Calculated properties

* NbGaGe (space group Cmcm): DFT (r2SCAN) enthalpy of formation -0.4 eV atom⁻¹
* SrTeS3 (space group P2_1/m): r2SCAN+rVV10 enthalpy of formation -0.9 eV atom⁻¹
* Tl3Pu2HfS6 (space group C2/m): r2SCAN+rVV10 enthalpy of formation -1.4 eV atom⁻¹
* ScHfPdCu (space group F-43m): DFT (r2SCAN) enthalpy of formation -0.5 eV atom⁻¹
* Sr2HoPaBi4 (space group P2/m): r2SCAN+rVV10 enthalpy of formation -0.9 eV atom⁻¹
* 9R Cu: DFT (r2SCAN) enthalpy of formation 0.0 eV atom⁻¹
* Rb2CeTe3O12 (space group R-3m): DFT (r2SCAN) enthalpy of formation -1.7 eV atom⁻¹
* C18H12F2O6 (space group P21/c): r2SCAN+rVV10 enthalpy of formation -0.3 eV atom⁻¹
* C12H12N2O5S (space group P-1): r2SCAN+rVV10 enthalpy of formation -0.4 eV atom⁻¹
* Hf2TaNbGe2 (space group Immm): DFT (r2SCAN) enthalpy of formation -0.7 eV atom⁻¹
* Na2FeIrO6 (space group Cm): r2SCAN+U enthalpy of formation -1.3 eV atom⁻¹
* La4Ga3Al (space group Pmm2): DFT (r2SCAN) enthalpy of formation -0.6 eV atom⁻¹